Calculations on neutral V(In) in ThAg2In in Fm-3m, No. 225 (In-rich) with DFT-r2SCAN yield an E_f of 2.24 eV. With DFT-r2SCAN, we obtain for a neutral S vacancy in Cs2K3Li3BaMgNi2As4S4 in P-1 (S-rich) an E_f of 4.65 eV. Calculations on neutral v(O) in In2VO4(AsO4) in Pmc21, No. 26 (O-rich) with DFT-r2SCAN yield an E_f of 2.40 eV. With r2SCAN+rVV10, we obtain for neutral V(Te) in BaY2Te4 in Pnma, No. 62 (Te-rich) an E_f of 3.95 eV.